{"formula": "TiVFeCo", "sg": "F-43m", "case": "neutral Co antisite on the vanadium site, supercell of 32 atoms", "xc": "PBEsol", "remark": "doubtful: the cell isn't fully relaxed", "electronic DOS in a window of about ±0.4 eV centered on the Fermi energy [states/eV per atom]": 1.097, "spin polarization around the Fermi energy [%]": 22.16, "M_tot per cell [Bohr magnetons]": 9.119, "largest single-site spin moment (m_max) [Bohr magnetons]": 0.978}
{"formula": "SiSn", "sg": "P1", "xc": "r2SCAN", "electronic DOS in a window of about ±0.4 eV centered on the Fermi energy [states/eV per atom]": 0.065}